First-principles data

Within r2SCAN, a Ga atom (bonded to 4 O; 3.91 Å from the defect) at an O vacancy (charge 0; the missing O was bonded to 2 In, 1 Ga and 1 Zn; nearest metals Ga at 1.5 Å, Zn at 1.8 Å, In at 2.0 Å, In at 2.5 Å and Zn at 3.3 Å) in InGaZnO4 (amorphous, quench rate = 3 K/ps) (remark: such values missed their lab check; a learned potential made the glass) is found to have a ⁷¹Ga NMR quadrupolar coupling parameter C_Q of -20.9 MHz and an electric field gradient asymmetry parameter of 0.29.